Calculated properties

PET-MAD-S 1.6 (machine-learned potential) gives a neutral B vacancy (site 2 of 2) in Al2InB2As5 (space group P1, No. 1) (30-atom simulation cell, with respect to the elemental phases) a formation energy of 0.65 eV.

r²SCAN predicts that neutral interstitial Li in Zn2SeTe (space group Cm, No. 8) (36-atom simulation cell, with respect to the elemental phases) (remark: doubtful: it includes the strain energy of another functional's geometry) has a formation energy of 0.47 eV.

LDA predicts that neutral Sc on the Ga site (next to 5 Fe, 5 Ga and 2 Sc) in Ga7Fe5Sc (space group Cm, No. 8) (26-atom simulation cell, with respect to the elemental phases) (remark: doubtful: it includes the strain energy of another functional's geometry) has a formation energy of -0.13 eV.

LDA gives a neutral Fe-on-P antisite in ScFe2CP (space group Cmcm) (30-atom cell, from the pure elements) (remark: doubtful: it includes the strain energy of another functional's geometry) a formation energy of 3.53 eV.

HSE06 gives a neutral Si vacancy in PdZrSi (space group Pnma, No. 62) (24-atom simulation cell, with respect to the elemental phases) (remark: doubtful: it includes the strain energy of another functional's geometry) a formation energy of 3.70 eV.

rMS-RPBEl predicts that a neutral Br vacancy (site 1 of 2) in WRb2ClBr5 (space group I4mm, No. 107) (36-atom simulation cell, with respect to the elemental phases) (remark: doubtful: it includes the strain energy of another functional's geometry) has a formation energy of 2.12 eV.

TM predicts that a neutral Pb vacancy (site 3 of 3) in CdPbS2 (space group P1, No. 1) (24-atom simulation cell, with respect to the elemental phases) (remark: doubtful: it includes the strain energy of another functional's geometry) has a formation energy of 2.45 eV.

PET-MAD-S 1.6 (machine-learned potential) predicts that a neutral P self-interstitial in ZrHfAsP (space group R3m, No. 160) (28-atom simulation cell, with respect to the elemental phases) has a formation energy of 2.01 eV.